r²SCAN predicts that Mg₃HfZr₂N₆ (space group C2/m) has an avg. Bader charge (Mg) of 1.72 e, an avg. Bader charge (Hf) of 2.37 e, an avg. Bader charge (Zr) of 2.32 e and an avg. Bader charge (N) of -2.03 e. r²SCAN predicts that NiAlAm3S7 (space group P63) has an avg. Bader vol. (Ni) of 10.3 Å^3, an avg. Bader vol. (Al) of 5.0 Å^3, an avg. Bader vol. (Am) of 19.9 Å^3 and an avg. Bader vol. (S) of 26.0 Å^3. r²SCAN predicts that Sc₅ZrPt₆ (space group Immm) has a formation energy per atom of -1.25 eV/atom. r²SCAN gives Ba₂ZnGa₂ (space group C2/m) a PDOS(E_F) of barium 5d orbitals per eV per atom of Ba of 0.73, a PDOS(E_F) of zinc 3d orbitals per eV per atom of Zn of 0.012, a PDOS(E_F) of gallium 4s orbitals per eV per atom of Ga of 0.028 and a PDOS(E_F) of gallium 4p orbitals per eV per atom of Ga of 0.78. r2SCAN + SOC predicts that Mn₂Pd₅Au₅ (space group C2/m) has an anisotropy constant K of 0.18 MJ/m³, an E_MCA of 0.11 meV per magnetic atom, a magnetocrystalline anisotropy field μ₀H_A of 0.81 T, a magnetic hardness parameter κ of 0.84, an upper limit of the energy product of 65 kJ/m³ and a μ₀M_spin of 0.57 T. r²SCAN gives Mn₂GaN (space group P6₃/mmc) an interband ε_2 at 3 eV of 15 and an interband ε_2 at 5 eV of 9.0. r2SCAN+U predicts that Ba2CuCr2F14 (space group C2/c) has an E above hull of 46 meV per atom and a mass density of 4.34 g/cc. r²SCAN predicts that Ca₂MgAu₄Al₃ (space group P4̄m2) has a volume-specific absorption cross-section σ_abs/V of a small sphere in H₂O (400–700 nm) of 26 μm²/μm³ and a volume-specific absorption cross-section σ_abs/V of a small sphere in H₂O (700–1350 nm) of 3.5 μm²/μm³.